Task: estimate the MS1 result for the (10-10) surface plane of Rb2LiCrBr6 (P-3m1) (12.6-Å-thick slab).
Answer: largest atomic spin magnetic moment 2.958 μ_B